Simulation summary

Crystal & Method & Remark & Specific resistance (resistance × area) [fΩ m²] & Mean electron reflection probability [%] & Landauer G/A [×10¹⁵ S/m²] \\
\hline
Σ5 (210)[001] symmetric tilt grain boundary in bcc W & PBEsol + Landauer transport & the same calculation in r2SCAN missed its lab check & 1.32 & 55.3 & 0.4183 \\